First-principles data

## glassy SiO_x at x = 1.75 (Si40O70 structural model), reaction Si-Si + NH3 → Si-NH2 + H-Si of one molecule with one Si-Si bond, at one 2.37 Å bond picked for a low transition state, with the attacked Si bonded to 3 O and 1 Si, and the leaving Si to 3 O and 1 Si at angles of 107°, 110° and 112° to the bond, with the molecule beside it, before it reacts
r²SCAN+rVV10 results
remark: the glass is a bond-switching model
separation between the attacked Si and the departing Si: 2.36 Å
interatomic distance from the attacked Si center to the N of the reacting molecule: 2.45 Å
internuclear distance r from the transferred H to the N of the attacking molecule: 1.02 Å
distance between the leaving-group silicon and the transferring hydrogen: 3.64 Å